Formula; Symmetry; Case; Functional; Computed Eg [eV]
K4GaBr5; I4; +1% biaxial strain in the (001) plane; GGA-PBEsol; 3.29